freestanding (001)-oriented HfO₂ thin film 6 cation layers thick, cut from the ferroelectric orthorhombic Pca2_1 phase, polar axis along c, uptake of 3 H₂O per face per 26 Å² cell, face polarity as cut
functional: PBEsol on r²SCAN+rVV10 geometries
remark: not checked against measurements
energy of the crystal that it was cut from relative to the bulk monoclinic (P21/c) phase: 60.0 meV per cation

a free-standing (111) film of 3 cation layers cut from polar orthorhombic (Pca21) ZrO2, polar axis c, with 4 × (O replaced by 2 F) on each face per 46 Å² cell
functional: HSE06 on r²SCAN+rVV10 geometries
remark: not checked against measurements
energy of the crystal that it was cut from relative to the bulk monoclinic (P21/c) phase: 62.7 meV per cation

unsupported (101) nanosheet comprising 3 cationic layers of orthorhombic Pbcn-Hf₀.₅Zr₀.₅O₂, bare slab with cations ordered in alternating Hf and Zr planes, Miller indices for a 4.9 × 5.7 × 5.2 Å cell
functional: LDA on r²SCAN+rVV10 geometries
remark: not checked against measurements
energy of the crystal that it was cut from relative to the bulk monoclinic (P21/c) phase: 194.4 meV per cation